Calculated properties

## orthorhombic PdS2, two-dimensional (2D) nanosheet, 1L
rev-vdW-DF2 results
cleavage energy: 0.42 J/m²

## VFeGa, (110) slab, approximately 10 Å thick
DFT-HSE06 results
density of states within about 0.2 eV of the Fermi level: 0.504 states/eV per atom